1. La2PtCuGe2 (lanthanum platinum copper germanide) (P-6m2): hybrid DFT (HSE06) (remark: without LO-TO splitting) highest optical phonon frequency at Γ 222 1/cm
2. intermetallic Ni2AgSn (Cmcm): DFT (r2SCAN) density ρ 9.875 g/cm³, nearest-neighbor distance averaged over all atoms 2.584 Å, unit cell dimension a 6.207 Å, b 8.683 Å, cell parameter along the c axis 4.293 Å, mean bond length between the Ag site and its 14 nearest neighbours 2.840 Å
3. Cs2KAuF6 (Fm-3m), on the lattice of Cs2KCuF6: DFT (PBEsol) (remark: doubtful: a missing or small moment may come from starting with too little spin, or none) near-Fermi-level density of states (DOS, window half-width ≈ 0.2 eV) 0.982 states/eV per atom
4. Sr4CaTe5 (strontium calcium telluride) (I4/mmm): DFT (PBEsol) (remark: without LO-TO splitting) highest optical phonon frequency at Γ 173 1/cm
5. ZrS3 (zirconium sulfide) (P21/m), +2.25% uniaxial strain along [100]: HSE06+D3(BJ) calculated minimum direct band gap 1.980 eV, elastic strain energy 3.372 meV/atom, uniaxial stress (+ tensile, − compressive) 2.445 GPa; vs experimental value: unstrained ZrS3 (ZrSe3 type, P21/m): smallest direct gap 2.57 eV (single crystal, E perpendicular to b, optical absorption)
6. TiZrB2 (titanium zirconium boride) (Amm2), on the lattice of TiTaB2: DFT (r2SCAN) nearest-neighbor distance averaged over all atoms 2.084 Å, mean bond length between the Zr site and its 7 nearest neighbours 2.430 Å
7. intermetallic Ta2Tl (I4/mmm): HISS calculated electronic band gap 0.0 eV
8. intermetallic Sc2MnNi2Sn (P-3m1), on the lattice of Sc2MnRu2Sn: DFT (PBEsol) lowest optical phonon frequency at Γ (imaginary shown as negative) 83.56 1/cm
9. intermetallic RuRh4Ti5 (P4/mmm): hybrid DFT (HSE06) lowest optical phonon frequency at Γ (imaginary shown as negative) 60.53 1/cm
10. YPt3B2 (yttrium platinum boride) (P6/mmm): r2SCAN-L cell volume per atom 14 Å^3/atom
11. intermetallic Hf2WSn3 (R-3m): DFT-LDA near-Fermi-level density of states (DOS, window half-width ≈ 0.2 eV) 0.970 states/eV per atom
12. AgO (silver oxide) (P42/mmc): hybrid DFT (HSE06) (remark: without LO-TO splitting) highest optical phonon frequency at Γ 450 1/cm
13. Hf2Nb2Cu (I4/mmm): DFT (r2SCAN) E_f -0.1 eV per atom
14. Mg3Er (Fm-3m): DFT (r2SCAN) (remark: without LO-TO splitting) highest optical phonon frequency at Γ 241 1/cm
15. GaN (R3m), at 2.5 GPa: r2SCAN+D4 average high-frequency dielectric constant 5.422, directionally averaged long-wavelength refractive index 2.329, birefringence (ne − no) 0.015; vs experimental value: GaN (hexagonal, P63mc) at ambient pressure: refractive index 2.33 (at 1240 nm, at 1 eV); GaN (wurtzite, P63mc) at ambient pressure: electronic permittivity 5.4
16. LaS2 (lanthanum sulfide) (C2/m), on the lattice of LaSe2: DFT (PBEsol) (remark: without LO-TO splitting) highest optical phonon frequency at Γ 399 1/cm
17. intermetallic MgRhPdGa (F-43m): PET-OMAD-S (machine-learned potential) cell volume per atom 14 Å^3/atom
18. ScAgF4 (scandium silver fluoride) (P4/mmm): RPA@r2SCAN E_f -3.1 eV per atom
19. La2RuZn3 (R-3m): DFT (r2SCAN) cell volume per atom 20 Å^3/atom
20. In4AlP5 (I-4m2): MACE-MPA-0+D3(BJ) (machine-learned potential) elastic stiffness c44 44.59 GPa, Voigt-Reuss-Hill Poisson ratio ν_VRH 0.320, Vickers hardness predicted by an empirical model 4.848 GPa, polycrystalline longitudinal sound velocity 5.304 km s⁻¹, transverse elastic wave velocity in the polycrystal 2.727 km s⁻¹, Debye temperature (elastic) 312.4 K
21. intermetallic BaCa2LaCu (P4/mmm): r2SCAN+rVV10 near-Fermi-level density of states (DOS, window half-width ≈ 0.2 eV) 1.086 states/eV per atom
22. intermetallic CsNa5Bi2 (P3m1): DFT (r2SCAN) (remark: without LO-TO splitting) highest optical phonon frequency at Γ 199 1/cm
23. Al3P2As (I-4m2): DFT (PBEsol) unit cell dimension a 3.918 Å, cell parameter along the c axis 16.61 Å, density ρ 2.837 g/cm³, nearest-neighbor distance averaged over all atoms 2.389 Å, min. Al–1NN distance 2.379 Å, longest Al bond length in the first coordination shell 2.438 Å
24. LaRuGeN (P4/nmm): PBEsol+DMFT maximum PM-phase persistent d-shell moment 0.141 Bohr magnetons, max. instantaneous d moment 1.476 Bohr magnetons, quasiparticle mass enhancement factor m*/mb 1.164